Cr4Fe5 (I4/mmm) by r2SCAN (remark: doubtful: the run may have ended in a false, metastable or unconverged electronic or spin state) => magnetic moment 1.22 μB per atom
Ga4NP2As (Pm), Se substituting for N, 1 in 4 by r2SCAN => cell parameter a 6.174 Å, b lattice parameter 3.809 Å, unit cell dimension c 6.523 Å, average distance from the dopant site to its 4 nearest neighbors 2.542 Å, ΔV_atom/V_atom 4.864 %
K2Mg2AsBi (P4mm), Cu substituting for Mg, 1 in 8 by LDA (remark: doubtful) => total magnetization of the cell 0.181 μ_B, largest single-site spin moment (m_max) 0.031 μ_B
ScYAs (P4/nmm, #129) by r2SCAN => E_f -1.21 eV per atom
LiNbO3-type TiZnO3 (R3c, #161) by PBE0 => computed largest gap near EF 5.427 eV, computed energy gap between occupied and unoccupied states 5.427 eV; vs experiment: TiZnO3 (R-3): band gap 3.1 eV
InAuSb (P3m1, #156), (11-20) surface plane, film thickness 12.2 Å by PBEsol => computed band gap 0.00 eV
Ti6FeCo (C2/m) by MACE-MPA-0 (machine-learned potential) => mixing enthalpy with respect to Immm Ti3Fe and Immm Ti3Co 5.025 meV/atom
Y7Pd2Se2 (Imm2), neutral Y vacancy (next to 2 Pd and 2 Se), 33-atom cell by PBEsol => mean density of states in a window of roughly ±0.4 eV centred on EF 0.922 states/eV per atom